DFT results

| formula | case | theory | remark | result |
|---|---|---|---|---|
| amorphous SiO2 with 2.1 OSiMe3 and 2.1 OH per nm² | O atom (in C2HF3O2; bonded to H and C; donating an H bond to O) of reacted CF3COOH (turned into C3H4F3O2 (with CH3 from the slab, on Si)), coverage 0.69 per nm² | r2SCAN ΔSCF on r2SCAN+rVV10 geometries | its lab check passed, but had no case like this; one small patch, and a learned potential made the glass; the surface is metastable, as it has a lower form; other products may be lower | O 1s binding energy (referenced to the vacuum level of the adsorbate-free surface, calibrated to one measured line) 537.94 eV; O 1s chemical shift referenced to the substrate's own O 1s line 0.36 eV; O 1s CLS in the initial-state approximation, relative to the substrate peak -0.08 eV; screening component of the substrate-referenced oxygen 1s binding-energy shift 0.44 eV |
| (-111)-oriented monoclinic HfO2 after surface hydroxylation (2.3 × 10¹⁴ terminal and 2.3 × 10¹⁴ bridging OH groups/cm²) | surface O atom (bonded to Hf, and to Sn of the adsorbate; level with the adsorbate-free surface's top heavy atom) beside the adsorbed product of the step O-H* + O-Sn(NMe2)3* → (O)2Sn(NMe2)2* + HNMe2 (earlier: Sn(NMe2)4 binds at O-H and loses NMe2 as HNMe2), adsorbed at an areal density of 0.76/nm² | r2SCAN ΔSCF on r2SCAN+rVV10 geometries | its lab check passed, but had no case like this; the product may have lower forms | O 1s binding energy (referenced to the vacuum level of the adsorbate-free surface, calibrated to one measured line) 534.79 eV; O 1s chemical shift referenced to the substrate's own O 1s line -0.42 eV; O 1s CLS in the initial-state approximation, relative to the substrate peak -0.46 eV; screening component of the substrate-referenced oxygen 1s binding-energy shift 0.04 eV |
| hydroxyl-covered wurtzite-type ZnO(0001) bearing 5.6 bridge-bonded OH groups per square nanometer | O atom (bonded to C; 4.7 Å above the adsorbate-free surface's top heavy atom) of intact adsorbed Mo(CO)6, adsorbed at an areal density of 0.92/nm² | HSE06 ΔSCF on r2SCAN+rVV10 geometries | its lab check passed, but had no case like this; the slab has an unscreened polarization field; the slab's own field lowers the top's lines by roughly 0.2 eV against the substrate's; a bond of the surface opens | O 1s binding energy (referenced to the vacuum level of the adsorbate-free surface, calibrated to one measured line) 535.77 eV; O 1s chemical shift referenced to the substrate's own O 1s line 2.66 eV |
| clean m-ZrO2(-111) | O atom (bonded to Mo) of intact adsorbed MoOCl4, adsorbed at an areal density of 0.75/nm² | r2SCAN ΔSCF on r2SCAN+rVV10 geometries | its lab check passed, but had no case like this; partly dissociated, with a bond stretched by over 18% | O 1s binding energy (referenced to the vacuum level of the adsorbate-free surface, calibrated to one measured line) 536.60 eV; O 1s chemical shift referenced to the substrate's own O 1s line 1.45 eV; O 1s CLS in the initial-state approximation, relative to the substrate peak 1.79 eV; screening component of the substrate-referenced oxygen 1s binding-energy shift -0.34 eV |